Computed values

Formula, Space group, Method, Cell volume per atom [Å^3/atom]
Ti2NiP2, #62, DFT-r2SCAN, 13.7
NpIr2Ge2, #11, DFT-r2SCAN, 18.1
TiFeBC, #63, DFT-r2SCAN, 9.3
V3Re2Ru2Al, R-3m, DFT-r2SCAN, 13.6
SrPtSi, #14, DFT-r2SCAN, 23.0
RbCu4S3, #123, DFT-r2SCAN, 17.9
As3SeS5I, P-1, r2SCAN+D4, 29.6
Cs4Au3Cl, #229, DFT-PBE, 40.8